First-principles data

SiO2(101) (α-cristobalite, 4.9 single silanols/nm²), band of the Si-O stretch of O bonded to Hf and Si (mixed with the Hf-O stretch of O bonded to Hf and Si; one mode per cell) at the reacting site after the step O-HfCl3* + H2S → O-HfCl2(SH)* + HCl (earlier: HfCl4 binds at O-H and loses Cl as HCl), lateral cell size 1.6 nm²
functional: GGA-PBEsol
remark: not checked against measurements; the product may have lower forms; rough, from few k-points
IR intensity per cell summed over both in-plane directions: 200 km/mol